At the HSE06 level, a (10$\bar{1}$1) slab of PdNi$_{2}$Sn$_{4}$ [R$\bar{3}$m, no. 166] (slab thickness = 10.6 Å) (remark: doubtful: it includes the strain energy of another functional's geometry) shows a surface energy γ of 0.96 J/m2.

At the PBEsol level, a (11$\bar{2}$0) slab of Pt$_{2}$CuIn$_{4}$ [R$\bar{3}$m, no. 166] (slab thickness = 10.7 Å) shows a surface energy γ of 0.99 J/m2.

According to PBEsol+D3(BJ), a (010) slab of imiterite Ag$_{2}$HgS$_{2}$ (slab thickness = 11.8 Å) (remark: doubtful: it includes the strain energy of another functional's geometry) has a surface energy γ of 0.92 J/m2.

According to PBEsol, a (110) slab of MgFeRhPt [F$\bar{4}$3m, no. 216] (slab thickness = 4.3 Å) has a surface energy γ of 1.64 J/m2.

At the PBEsol level, a (10$\bar{1}$0) slab of ZrCoC [P$\bar{6}$2m, no. 189] (slab thickness = 15.4 Å) shows a surface energy γ of 2.55 J/m2.

At the PET-MAD-S 1.6 (machine-learned potential) level, a (001) slab of layered perovskite K$_{2}$ZnF$_{4}$ (slab thickness = 13.0 Å) shows a surface energy γ of 0.26 J/m2.

At the optB88-vdW level, the (100) surface of Li2SnO3 [Cmc21] (5.0 Å film) (remark: doubtful: it includes the strain energy of another functional's geometry) shows a surface energy γ of 0.79 J/m2.

According to SCAN+rVV10, a (110) slab of Mg$_{3}$BN$_{3}$ [P4/mmm, no. 123] (slab thickness = 4.4 Å) (remark: doubtful: it includes the strain energy of another functional's geometry) has a surface energy γ of 0.97 J/m2.

At the HSE06 level, the (11-20) surface of GaB2P2Sb [P3m1] (5.4 Å film) (remark: doubtful: it includes the strain energy of another functional's geometry) shows a surface energy γ of 0.99 J/m2.

At the PET-MAD-S 1.6 (machine-learned potential) level, a (100) slab of AgBiSF$_{2}$ [Cmcm, no. 63] (slab thickness = 3.8 Å) shows a surface energy γ of 0.21 J/m2.

At the HSE12s level, a (001) slab of TiPdP [Pnma, no. 62] (slab thickness = 14.6 Å) (remark: doubtful: it includes the strain energy of another functional's geometry) shows a surface energy γ of 1.78 J/m2.

According to HSE06, a (110) slab of V$_{5}$Cr$_{3}$ [P4/mmm, no. 123] (slab thickness = 6.1 Å) (remark: doubtful: it includes the strain energy of another functional's geometry) has a surface energy γ of 3.12 J/m2.

At the r²SCAN level, a (0001) slab of Ir [R$\bar{3}$m, no. 166] (slab thickness = 13.3 Å) shows a surface energy γ of 2.35 J/m2.

At the PET-MAD-S 1.6 (machine-learned potential) level, a (10$\bar{1}$1) slab of BaCu$_{4}$P$_{2}$ [R$\bar{3}$m, no. 166] (slab thickness = 6.9 Å) (remark: doubtful: the cells may differ in a second way, such as a distortion that only some of them made, so their differences needn't come from the stated change) shows a surface energy γ of 0.84 J/m2.

At the HSE12s level, a (100) slab of TaW$_{5}$ [C2/m, no. 12] (slab thickness = 14.3 Å) (remark: doubtful: it includes the strain energy of another functional's geometry) shows a surface energy γ of 4.60 J/m2.

According to rVV10, a (0001) slab of Au$_{2}$Sb [P6$_{3}$/mmc, no. 194] (slab thickness = 17.1 Å) (remark: doubtful: it includes the strain energy of another functional's geometry) has a surface energy γ of 1.22 J/m2.